r²SCAN predicts that MoReS2Te2 in Imm2 has a density of states within about 0.4 eV of the Fermi level of 0.378 states/eV per atom. PET-OMat-S (machine-learned potential) predicts that SnPN3 in Amm2 has a volume of 14.1 Å³/atom. r²SCAN gives a Zr2N(001) slab in P42/mnm (4.9 Å thick) (remark: doubtful: it includes the strain energy of another functional's geometry) a surface energy of 2.32 J/m2. LDA gives a neutral Mo-on-W antisite in WMoN2 in P3m1 (36-atom cell) a density of states within about 0.4 eV of the Fermi level of 0.650 states/eV per atom. LDA predicts that a MoRu(11-20) slab in P-6m2 (8.2 Å thick) (remark: doubtful: it includes the strain energy of another functional's geometry) has a surface energy of 3.10 J/m2. PBE gives a TiAl2(001) slab in I41/amd (6.0 Å thick) a surface energy of 1.58 J/m2. LDA gives a neutral missing oxygen atom (next to 2 Ge and 1 Ti) in TiSnGe2O8 in Cmmm (cell size N_atoms = 24) a calculated gap between filled and empty levels of 0.195 eV. r²SCAN gives a sheet of PbZnO2 in P4mm (1 layer) (remark: doubtful) an ionization energy of 4.23 eV.